{"formula": "BaTiP2", "sg": "P4/nmm", "xc": "r2SCAN", "volume [Å³ per atom]": 25.6}
{"formula": "(10-11)-oriented corundum-type V2O3 surface", "sg": "R-3c", "case": "7.9-Å-thick slab", "xc": "r2SCAN", "remark": "doubtful", "mean distance to the nearest neighbour [Å]": 1.866, "distance between the film's outermost nuclei [Å]": 7.812, "shortest distance between two atoms [Å]": 1.780}
{"formula": "(001)-oriented Zr4TaN4 surface", "sg": "I4/m", "case": "4.6-Å-thick slab", "xc": "r2SCAN+SOC", "surface energy [J/m²]": 1.70}
{"formula": "CrIr7", "sg": "Fm-3m", "case": "Ni_Cr defect, 1 out of 4", "xc": "SevenNet-0 (machine-learned potential)", "substitution energy [eV]": 1.21}
{"formula": "(110)-oriented ordered In0.5Al0.5P surface", "sg": "I-42d", "case": "8.0-Å-thick slab", "xc": "HSE06", "mean distance to the nearest neighbour [Å]": 2.384, "distance between the film's outermost nuclei [Å]": 6.609, "shortest distance between two atoms [Å]": 2.314}
{"formula": "PbZnTe2", "case": "two-dimensional structure", "xc": "HISS", "computed widest gap near the Fermi level [eV]": 2.105, "computed gap between filled and empty levels [eV]": 2.105}
{"formula": "Nb3W2Mo", "sg": "P4mm", "xc": "PET-OMAD-S (machine-learned potential)", "formation energy [eV per atom]": -0.06}
{"formula": "Sc4AgZn2In", "sg": "R-3m", "case": "Mg_Zn defect, 1 out of 8", "xc": "HSE06", "density of states within about 0.4 eV of the Fermi level [states/eV per atom]": 0.544}